Simulation summary

CrB-type YSi, uniaxial [010] strain of -4.5% / HSE06 hybrid DFT / calculated band gap 0.00 eV [measured: unstrained YSi (Cmcm): band gap = 0 eV (metallic, no gap)]
AlB3As4 [R3m, #160] / HSE06 hybrid DFT / calculated band gap 0.76 eV